DFT results

Q: What does DFT-r2SCAN give for recoil-free γ-ray resonance absorption by iridium-193 in Co-Rh-Ir-Pt compound Co$_2$Rh$_2$IrPt$_2$ (C2/m, No. 12)?
A: The quadrupole splitting (Ir) is 0.71 mm/s, the field gradient Vzz (Ir) is 4.60 ×10²¹ V/m² and the field gradient's asymmetry (Ir) is 0.05.

Task: estimate the DFT-r2SCAN result for barium iridium silicide (BaIr$_2$Si$_2$) (I4/mmm, No. 139).
Answer: field gradient Vzz (Ir) 11.0 ×10²¹ V/m² and field gradient's asymmetry (Ir) 0.00

Task: estimate the r²SCAN + SOC result for the Y-Sc-Co-Ru compound YScCoRu (F$\bar{4}$3m, No. 216).
Answer: orbital moments (spins along [1 −1 1], Y) -0.002 μB and orbital moments (spins along [110], Y) -0.003 μB

Task: estimate the r²SCAN with HSE06 band edges result for substitutional La on the Ba site (LaBa) in barium tungsten oxide (Ba$_3$W$_2$O$_9$) (R$\bar{3}$c, No. 167) (at the chemical potential limit most favorable to the defect).
Answer: formation energy with Fermi level at valence band top (charge +1) -2.37 eV and formation energy with Fermi level at valence band top (charge -1) 5.87 eV

Task: estimate the r²SCAN + SOC result for TlGd(PO4)2 (I-4m2).
Answer: magnetic anisotropy constant 0.018 MJ/m³ and magnetic anisotropy energy 0.017 meV per magnetic atom

Task: estimate the DFT-HSE06 result for Cu6InO8 (Fm-3m).
Answer: sizes of the largest moments within atomic spheres (Cu) 0.71 μB and sizes of the largest moments within atomic spheres (O) 0.18 μB

Q: What does HSE06 + SOC give for holes in the valence band of bismuth magnesium fluoride (Bi$_2$MgF$_{12}$) (P$\bar{1}$, No. 2) (remark: The holes are so heavy that they may hop rather than move in bands, which the calculation assumes)?
A: The Seebeck coefficient at 900 K (doping 1e+18 per cm³) is 882 μV/K, the Seebeck coefficient at 900 K (doping 1e+19 per cm³) is 683 μV/K, the Seebeck coefficient at 900 K (doping 1e+20 per cm³) is 485 μV/K and the Seebeck coefficient at 900 K (doping 1e+21 per cm³) is 289 μV/K.

Q: What does r²SCAN + SOC give for Cr8Rh (I4/mmm)?
A: The magnetic anisotropy constant is -1.39 MJ/m³ and the magnetic anisotropy energy is -0.13 meV per magnetic atom.

Task: estimate the DFT-r2SCAN result for SnO$_5$S (C2/c, No. 15).
Answer: rms displacement at 298 K (O, a) 0.101 Å, rms displacement at 298 K (O, b) 0.115 Å and rms displacement at 298 K (O, c) 0.109 Å

Task: estimate the DFT-r2SCAN result for the 193Ir Mössbauer spectrum of CeIrIn5 (P4/mmm).
Answer: quadrupole splitting (Ir) 0.12 mm/s

Task: estimate the DFT-r2SCAN result for CeCu2Zn3 (P6/mmm).
Answer: quadrupole coupling size (Zn) 9.87 MHz and highest NQR line (Zn) 2.91 MHz

Q: What does r²SCAN+U give for AgNiPd2O6 (C2/m)?
A: The energy above hull is 54 meV/atom.

Q: What does DFT-r2SCAN give for the Ba-Ag-Au-Ga compound Ba$_2$Ag$_3$AuGa$_4$ (P$\bar{4}$m2, No. 115)?
A: The quadrupole coupling size (Au) is 184 MHz and the highest NQR line (Au) is 92.0 MHz.

Task: estimate the DFT-r2SCAN result for the Nb-Mo-Ir compound Nb$_3$MoIr$_4$ (Pmmm, No. 47).
Answer: field gradient's asymmetry (Mo) 0.15 and highest NQR line (Mo) 0.236 MHz

Q: What does DFT-r2SCAN give for palladium gold germanide (Pd$_{14}$AuGe) (Amm2, No. 38)?
A: The field gradient Vzz (Au) is 13.9 ×10²¹ V/m², the field gradient's asymmetry (Au) is 0.17, the quadrupole coupling size (Au) is 184 MHz and the highest NQR line (Au) is 92.4 MHz.

Q: What does DFT-r2SCAN give for 1T''-VTe$_2$?
A: The Curie temperature is 315 K.

Task: estimate the r²SCAN+rVV10 with HSE06 band edges result for the cubic PbS(100)/tetragonal Ca$_4$As$_2$O(001) heterojunction (remark: this method missed its lab check).
Answer: conduction offset (film less substrate) -1.17 eV

Q: What does DFT-r2SCAN give for the Rh-Ir-Al compound RhIr$_2$Al$_8$ (Immm, No. 71)?
A: The field gradient's asymmetry (Rh) is 0.10, the field gradient Vzz (Ir) is -11.0 ×10²¹ V/m², the field gradient's asymmetry (Ir) is 0.89, the quadrupole coupling size (Ir) is 217 MHz and the highest NQR line (Ir) is 122 MHz.

Task: estimate the DFT-r2SCAN result for recoil-free γ-ray resonance absorption by iridium-193 in Ba-Ir-Pd-Sn compound Ba$_2$IrPd$_3$Sn$_4$ (P$\bar{4}$m2, No. 115).
Answer: quadrupole splitting (Ir) 0.06 mm/s

Task: estimate the r²SCAN + SOC result for MnSnS2 (R-3m).
Answer: magnetic anisotropy constant -0.14 MJ/m³ and magnetic anisotropy energy -0.077 meV per magnetic atom

Task: estimate the DFT-r2SCAN result for Hf2AuC (R-3m).
Answer: field gradient Vzz (Au) -45.8 ×10²¹ V/m² and field gradient's asymmetry (Au) 0.00

Task: estimate the DFT-HSE06 result for the tetragonal MgGeAs$_2$(001)/cubic InP(100) heterojunction (remark: not checked against measurements).
Answer: valence offset (film less substrate) 0.20 eV and conduction offset (film less substrate) 0.34 eV

Q: What does r²SCAN+rVV10 give for recoil-free γ-ray resonance absorption by gold-197 in C$_2$H$_8$AuBrN$_4$S$_2$ (C2/c, No. 15)?
A: The quadrupole splitting (Au) is -6.23 mm/s, the field gradient Vzz (Au) is -56.1 ×10²¹ V/m² and the field gradient's asymmetry (Au) is 0.54.

Q: What does r²SCAN + SOC give for silver technetium iodide (Ag$_2$TcI$_6$) (R$\bar{3}$, No. 148)?
A: The magnetic anisotropy constant is 0.13 MJ/m³ and the magnetic anisotropy energy is 0.24 meV per magnetic atom.

Q: What does r²SCAN+rVV10 give for MgGaAlTe3Se (P1)?
A: The rms displacement along one axis at 298 K (Mg) is 0.130 Å, the rms displacement along one axis at 298 K (Ga) is 0.114 Å, the rms displacement along one axis at 298 K (Al) is 0.117 Å, the rms displacement along one axis at 298 K (Te) is 0.115 Å and the rms displacement along one axis at 298 K (Se) is 0.116 Å.

Task: estimate the r²SCAN with HSE06 band edges result for W on Ta's site in BaTa2O6 (P-31m).
Answer: transition level above valence band (-2/-3) 5.90 eV and transition level below conduction band (-2/-3) 0.04 eV

Task: estimate the r²SCAN with HSE06 band edges result for substitutional Cl on the O site (ClO) in rh-In$_2$O$_3$ (at the chemical potential limit most favorable to the defect) (remark: further charges may be stable).
Answer: formation energy with Fermi level in mid gap 0.13 eV

Q: What does DFT-r2SCAN give for the Ti-Rh-Pt compound Ti$_4$Rh$_3$Pt$_2$ (C2/m, No. 12)?
A: The field gradient Vzz (Pt) is 19.9 ×10²¹ V/m² and the field gradient's asymmetry (Pt) is 0.18.

Task: estimate the r²SCAN with HSE06 band edges result for a Nb-on-Pb antisite (NbPb) in Pb$_2$NbO$_8$Se$_2$Cl (P2$_1$, No. 4) (Wyckoff site 2a, (x, y, z) = (0.31, 0.45, 0.52), atomic chemical potentials minimizing the defect formation energy) (remark: further charges may be stable).
Answer: formation energy with Fermi level at valence band top (charge +3) -2.77 eV, formation energy with Fermi level at valence band top (charge +2) -0.39 eV and formation energy with Fermi level at valence band top (charge +1) 2.36 eV

Q: What does r²SCAN with HSE06 band edges give for substitutional Co on the Mg site (CoMg) in double perovskite WMgBa$_2$O$_6$ (Fm$\bar{3}$m, No. 225) (at the chemical potential limit most favorable to the defect) (remark: further charges may be stable)?
A: The formation energy with Fermi level in mid gap is 0.01 eV.

Task: estimate the DFT-HSE06 result for interstitial H in La3CoWO6S3 (P63/m).
Answer: transition level above valence band (+1/0) 0.95 eV and transition level below conduction band (+1/0) 1.03 eV

Task: estimate the DFT-HSE06 result for a Se-on-Mo antisite (SeMo) in 3R-MoSe$_2$ (R3m, No. 160).
Answer: transition level above valence band (+1/0) 0.04 eV, transition level below conduction band (+1/0) 1.36 eV, transition level above valence band (0/-1) 0.59 eV, transition level below conduction band (0/-1) 0.82 eV, transition level above valence band (-1/-2) 1.26 eV and transition level below conduction band (-1/-2) 0.15 eV